Calculated properties

| Compound | System | Method | Remark | Polar soft-mode frequency ωSM along a [cm-1] | Wavenumber of the soft transverse optical phonon polarised along b [cm-1] | ω_soft (E ∥ c) [cm-1] | Soft-mode fraction of the ionic dielectric tensor component ε_ion,aa | Soft-mode fraction of the ionic dielectric tensor component ε_ion,bb | Proportion of the ionic dielectric response along c arising from the soft phonon |
|---|---|---|---|---|---|---|---|---|---|
| Ruddlesden-Popper-type Ca3Hf2O7 | (001) film at 0% biaxial strain, space group Cmc21, the ideal Ruddlesden-Popper cell's axes a ≤ b | DFT-PBEsol | the same calculation in r2SCAN+rVV10 missed its lab check; r2SCAN+rVV10 missed a lab check of how strain shifts anatase's soft mode | 251 | 251 | 76 | 0.14 | 0.14 | 0.12 |
| rutile TiO2 with 4 Sc for Ti and 4 Sb for Ti in 8 formula units | lowest arrangement found, stress-free, space group Cmmm, the ideal rutile cell's axes a ≤ b | DFT (LDA) | the same calculation in r2SCAN+rVV10 missed its lab check; undoped rutile TiO2 comes out much too soft | 247 | 247 | 393 | 0.39 | 0.39 | 0.94 |
| rutile TiO2 with 2 Ti replaced by Sb and 2 O by N in a supercell of 8 formula units | lowest-energy ordering found, stress-free Imm2 structure, ideal rutile setting with a ≤ b | r²SCAN+rVV10 | this method missed its lab check; functionals disagree on whether it's polar; the cell is polar, so this may be a frozen ferroelectric's response; undoped rutile TiO2 comes out much too soft | 25 | 25 | 142 | 0.80 | 0.80 | 0.15 |
| anatase TiO2 with 2 In for Ti and 1 W for Ti in 8 formula units | lowest arrangement found, stress-free, space group P1, the ideal anatase cell's axes a ≤ b | r²SCAN+rVV10 | this method missed its lab check; the cell is polar, so this may be a frozen ferroelectric's response | 138 | 41 | 298 | 0.26 | 0.45 | 0.07 |
| perovskite SrTiO3 with 3 Ba for Sr in 4 formula units | lowest arrangement found, (001) film at +2% biaxial strain, space group Pmm2, pseudocubic axes a ≤ b | r²SCAN+rVV10 | this method missed its lab check; for one orientation of the dopants; the cell is polar, so this may be a frozen ferroelectric's response; r2SCAN+rVV10 missed a lab check of how strain shifts anatase's soft mode; omits the quantum motion that keeps real SrTiO3 non-polar | 157 | 157 | 133 | 0.18 | 0.18 | 0.26 |
| perovskite-structured BaTiO3 with 1 vacancy on the Ti sublattice and 2 on the O sublattice per 8 f.u. | lowest-energy config. found, stress = 0, SG Cm, pseudocubic a ≤ b ≤ c | DFT-PBEsol | the same calculation in r2SCAN+rVV10 missed its lab check; the cell is polar, so this may be a frozen ferroelectric's response | 122 | 122 | 146 | 0.27 | 0.27 | 0.11 |
| TiO2:Ga (rutile, 2 Ga_Ti + 1 V_O in 8 f.u.) | (001) film at a biaxial strain of +2%, lowest-energy atomic arrangement found, space group P1, ideal rutile basis with a ≤ b | r²SCAN+rVV10 | this method missed its lab check; the cell is polar, so this may be a frozen ferroelectric's response; r2SCAN+rVV10 missed a lab check of how strain shifts anatase's soft mode; undoped rutile TiO2 comes out much too soft | 65 | 65 | 147 | 0.17 | 0.33 | 0.27 |
| rutile TiO2 supercell (16 formula units) containing 2 interstitial H plus 1 Mg substituting for Ti | most stable configuration found, cell and ions fully relaxed, P1 symmetry, ideal rutile axes (a ≤ b) | DFT-PBEsol | the same calculation in r2SCAN+rVV10 missed its lab check; the rutile cell can't hold a distortion that may lower it; functionals disagree on whether it's polar; the cell is polar, so this may be a frozen ferroelectric's response; undoped rutile TiO2 comes out much too soft | 60 | 60 | 32 | 0.10 | 0.36 | 0.69 |